Simulation summary

Formula; Symmetry; Case; Method; Remark; Result
Sr3As4; Fdd2; (010) surface, 13.3 Å film; PBEsol; -; ionization energy 3.4 eV
NbSe2; -; substitutional phosphorus impurity at the selenium site in a sheet, +0.5% in-plane biaxial strain, 12.5% P doping; LDA; -; density of states within about 0.4 eV of the Fermi level 0.482 states/eV per atom
InGaS2; P-3m1; sheet, 1 layer; PBEsol+D3(BJ); doubtful; ionization energy 6.5 eV
Hf2TiCN2; P3m1; neutral Hf vacancy (next to 3 C and 3 N), 24-atom cell, from the pure elements; PET-OMat-S (machine-learned potential); -; defect formation energy 4.5 eV